Calculated properties

[DFT-LDA] tetragonal Pb₂CrN₂ (I4/mmm, no. 139): calculated band gap Eg = 0.0 eV
[DFT (PBE)] cubic silver oxide: unit-cell edge length a = 4.821 angstrom, density ρ = 6.870 g/cm3, ⟨dNN⟩ = 2.087 angstrom [measured: a = 4.73 Å (cuprite type), density = 7.22 g/cm³ (cubic, 298 K)]
[rVV10] hexagonal W₃MoS₈ (P6̄m2, no. 187): atomic volume = 19 A^3/atom
[DFT (PBE)] Co4InGe (P-6m2): heat of formation = 0.2 eV atom⁻¹